Simulation summary

1. Ra2Sb (space group I4/mmm): r²SCAN+rVV10 energy of formation -0.94 eV per atom
2. InSSi (space group R-3m, No. 166): r²SCAN+rVV10 net moment 0.00 μB per atom
3. YAlO3 (space group Cmcm): DFT-r2SCAN density 5.35 g/cm³, energy above competing phases 130 meV/atom, cohesive energy 6.76 eV/atom [experiment: YAlO3 (Pnma): density 5.37 g/cm³ (298 K, Ce-activated)]
4. Cu5GaO3S (space group Pc), no spin: r²SCAN+rVV10 energy of formation -0.77 eV per atom
5. PtSe (space group P4_2/mmc, No. 131): DFT-r2SCAN energy of formation -0.35 eV per atom
6. Nb2O4Ti (space group R-3m, No. 166): r²SCAN+U energy of formation -2.49 eV per atom
7. MnO6Os2 (space group C2/m, No. 12): DFT-r2SCAN density 9.85 g/cm³, energy above competing phases 36 meV/atom, cohesive energy 5.42 eV/atom, states at Fermi level 0.22 per eV per atom
8. F8GeIr (space group Pca2_1, No. 29): r²SCAN+rVV10 energy of formation -2.08 eV per atom
9. Ag2O5RuSc (space group P-1, No. 2): DFT-r2SCAN largest atomic moment 1.50 μB, magnetisation 0.00 T, lead of parallel spins over the best other order -15 meV per magnetic atom
10. hexagonal diamond Sn: DFT-r2SCAN energy of formation 0.02 eV per atom [experiment: Sn (grey, Fd-3m): formation enthalpy -2 kJ/mol, or -0.021 eV/atom (298 K)]
11. LiSi2N3 (space group Pbcn): DFT-HSE06 energy of formation -1.22 eV per atom
12. BaBi4Cd2Mg3 (space group P-3m1, No. 164): DFT-r2SCAN density 6.77 g/cm³, energy above competing phases 14 meV/atom, cohesive energy 2.28 eV/atom
13. Sc2GeS5 (space group C2/m): a learned potential, harmonic, on a structure that the potential relaxed and DFT didn't lowest optical phonon at Γ (negative if imaginary) by a learned potential 72 cm⁻¹, highest phonon at Γ without the LO shift by a learned potential 461 cm⁻¹, lowest phonon among the waves that double the cell (negative if imaginary) by a learned potential 40 cm⁻¹, most imaginary phonon (negative, or 0 if there is none) by a learned potential 0 cm⁻¹, top of the phonon spectrum by a learned potential 464 cm⁻¹, mean phonon frequency by a learned potential 239 cm⁻¹
14. CsFeMoO5 (space group P3_1, No. 144): DFT-r2SCAN density 3.55 g/cm³, energy above competing phases 55 meV/atom, cohesive energy 5.17 eV/atom
15. Bi2HgO6 (space group P4_2/mnm, No. 136): DFT-r2SCAN bulk modulus 140 GPa
16. F7SiV (space group Immm, No. 71): r²SCAN+U+rVV10 theoretical least direct gap 1.45 eV